Calculated properties

Q: What does HSE06 hybrid DFT give for the tetragonal Au₂PbY₂ (100) surface [No. 136] (11.9 Å thick)?
A: The computed band gap is 0.0 eV.

Task: estimate the GGA-PBEsol result for a neutral missing sulfur atom in triclinic AlCu₂InSSe₃ [No. 1] (relative to the pure elements, supercell of 40 atoms).
Answer: formation energy 2.9 eV